Computed values

crystal	space group	functional	enthalpy of formation [eV per atom]
HgCdSeTe	P3m1, no. 156	PBEsol	-0.29
Zn₂NbTi	P4/mmm, no. 123	AM05	-0.17